{"formula": "Cu3SbSe4", "sg": "I-42m", "case": "(112) surface", "xc": "DFT (r2SCAN)", "adsorption energy of the undissociated H2O molecule with the r²SCAN meta-GGA [eV]": -0.29}
{"formula": "Li2InBi(111)", "sg": "#225", "xc": "DFT (r2SCAN)", "adsorption energy of the undissociated H2O molecule with the r²SCAN meta-GGA [eV]": -0.72}
{"formula": "Y2Ta3Ge4", "sg": "P21/c", "case": "(100) surface", "xc": "DFT (r2SCAN)", "adsorption energy of the undissociated H2O molecule with the r²SCAN meta-GGA [eV]": -1.02}
{"formula": "Ta7Nb5(131)", "sg": "#65", "xc": "DFT (r2SCAN)", "adsorption energy of the undissociated H2O molecule with the r²SCAN meta-GGA [eV]": -0.99}
{"formula": "In4AsSe3(112)", "sg": "#139", "xc": "DFT (r2SCAN)", "adsorption energy of the undissociated H2O molecule with the r²SCAN meta-GGA [eV]": -0.41}
{"formula": "Sc2Ta3Ge4(100)", "sg": "#14", "xc": "DFT (r2SCAN)", "adsorption energy of the undissociated H2O molecule with the r²SCAN meta-GGA [eV]": -1.05}
{"formula": "Hf5NiSn3(10-10)", "sg": "#193", "xc": "DFT (r2SCAN)", "adsorption energy of the undissociated H2O molecule with the r²SCAN meta-GGA [eV]": -0.94}
{"formula": "Sc2ZrN3(103)", "sg": "#71", "xc": "DFT (r2SCAN)", "adsorption energy of the undissociated H2O molecule with the r²SCAN meta-GGA [eV]": -0.65}
{"formula": "Hf5Si3N(11-22)", "sg": "#193", "xc": "DFT (r2SCAN)", "adsorption energy of the undissociated H2O molecule with the r²SCAN meta-GGA [eV]": -1.05}
{"formula": "BaZnInPb2(112)", "sg": "#107", "xc": "DFT (r2SCAN)", "adsorption energy of the undissociated H2O molecule with the r²SCAN meta-GGA [eV]": -0.66}
{"formula": "Zr4Ni2N", "sg": "Fd-3m", "case": "(111) surface", "xc": "DFT (r2SCAN)", "adsorption energy of the undissociated H2O molecule with the r²SCAN meta-GGA [eV]": -1.19}
{"formula": "Zr5SiSb2(100)", "sg": "#140", "xc": "DFT (r2SCAN)", "adsorption energy of the undissociated H2O molecule with the r²SCAN meta-GGA [eV]": -1.06}
{"formula": "MgZn3Sb3(0001)", "sg": "#148", "xc": "DFT (r2SCAN)", "adsorption energy of the undissociated H2O molecule with the r²SCAN meta-GGA [eV]": -0.94}
{"formula": "Rh5Sn(131)", "sg": "#65", "xc": "DFT (r2SCAN)", "adsorption energy of the undissociated H2O molecule with the r²SCAN meta-GGA [eV]": -0.49}
{"formula": "La4InTe3(001)", "sg": "#139", "xc": "DFT (r2SCAN)", "adsorption energy of the undissociated H2O molecule with the r²SCAN meta-GGA [eV]": -0.76}
{"formula": "KCu9Si4", "sg": "I4/mcm", "case": "(001) surface", "xc": "DFT (r2SCAN)", "adsorption energy of the undissociated H2O molecule with the r²SCAN meta-GGA [eV]": -0.51}
{"formula": "CoIr", "sg": "P-6m2", "case": "(0001) surface", "xc": "DFT (r2SCAN)", "adsorption energy of the undissociated H2O molecule with the r²SCAN meta-GGA [eV]": -0.44}
{"formula": "ZrRhGe(101)", "sg": "#62", "xc": "DFT (r2SCAN)", "adsorption energy of the undissociated H2O molecule with the r²SCAN meta-GGA [eV]": -1.12}
{"formula": "Dy3Ag6Sn5(011)", "sg": "#71", "xc": "DFT (r2SCAN)", "adsorption energy of the undissociated H2O molecule with the r²SCAN meta-GGA [eV]": -1.02}
{"formula": "CoSb3", "sg": "Im-3", "case": "(100) surface", "xc": "DFT (r2SCAN)", "adsorption energy of the undissociated H2O molecule with the r²SCAN meta-GGA [eV]": -0.55}
{"formula": "HfTiSb", "sg": "I4/mmm", "case": "(001) surface", "xc": "DFT (r2SCAN)", "adsorption energy of the undissociated H2O molecule with the r²SCAN meta-GGA [eV]": -0.75}
{"formula": "Ti2TaC3(130)", "sg": "#71", "xc": "DFT (r2SCAN)", "adsorption energy of the undissociated H2O molecule with the r²SCAN meta-GGA [eV]": -0.66}
{"formula": "Ag3Zn(201)", "sg": "#64", "xc": "DFT (r2SCAN)", "adsorption energy of the undissociated H2O molecule with the r²SCAN meta-GGA [eV]": -0.29}
{"formula": "Zr3N2(0001)", "sg": "#166", "xc": "DFT (r2SCAN)", "adsorption energy of the undissociated H2O molecule with the r²SCAN meta-GGA [eV]": -0.91}